DFT results

Task: estimate the DFT code (r2SCAN) result for indium-doped SnO2 with a dopant concentration of 10^16 cm⁻³, grown at 1300 °C and anion share 1.
Answer: Fermi level at room temperature 0.221 eV, EA − EV 0.147 eV, base-10 logarithm of the equilibrium solubility in cm⁻³ 20.22 and supersaturation of the dopant -1.82 eV

Q: What does VASP (PBEsol with hybrid band edges) give for gallium-doped GeO2 with a dopant concentration of 10^15 cm⁻³, grown at 800 °C and anion share 1?
A: The Fermi level at room temperature is 0.588 eV, the EA − EV is 0.178 eV, the base-10 logarithm of the compensating charge per cubic centimeter is 14.96, the base-10 logarithm of the equilibrium solubility in cm⁻³ is 17.20 and the supersaturation of the dopant is -0.672 eV.

Task: estimate the DFT code (r2SCAN) result for ZnO doped to 10^18 cm⁻³ with sodium and grown at 800 °C in 10^−2 bar of hydrogen with the anion chemical potential a fraction 0.9 of the way from the anion-poor to the anion-rich limit (remark: hydrogen from H2 or its compound with the anion, whichever gives it the lower chemical potential).
Answer: Fermi level at room temperature 0.177 eV, EA − EV 0.234 eV, base-10 logarithm of the equilibrium solubility in cm⁻³ 19.95 and supersaturation of the dopant -0.728 eV

Q: What does our DFT code (r2SCAN) give for zinc-doped GaN with a dopant concentration of 10^17 cm⁻³, grown at 980 °C and anion share 1?
A: The Fermi level at room temperature is 0.225 eV.

Q: What does our DFT code (r2SCAN) give for GaN–35% AlN solid solution with 10^18 cm⁻³ Zn doping, grown at 1050 °C (anion share 0.95)?
A: The Fermi level at room temperature is 0.235 eV.

Task: estimate the DFT code (r2SCAN) result for GaN–29% AlN solid solution with 10^18 cm⁻³ Mg doping, grown at 900 °C (anion share 1).
Answer: Fermi level at room temperature 0.182 eV

Q: What does our DFT code (r2SCAN) give for magnesium-doped Ga2O3 with a dopant concentration of 10^18 cm⁻³, grown at 800 °C and anion share 1?
A: The Fermi level at room temperature is 0.276 eV and the EA − EV is 0.385 eV.

Task: estimate the DFT code (r2SCAN) result for AlN, doped with 10^16 cm⁻³ Mg, grown at 1400 °C with anion share 1.
Answer: Fermi level at room temperature 0.282 eV and supersaturation of the dopant -2.18 eV